The point defect O_As in orthorhombic As1 Be1 P1 Si1 in I2_12_12_1, orthorhombic (optimal growth conditions for forming the defect) was studied in r2SCAN with HSE06 band edges, where its defect formation energy with E_F halfway between the VBM and CBM equals 3.17 eV.
monoclinic Bi4 Ca1 O9 in P2/c, monoclinic was studied in r2SCAN with HSE06 band edges, where its p-type limit of E_F − E_V equals 1.05 eV.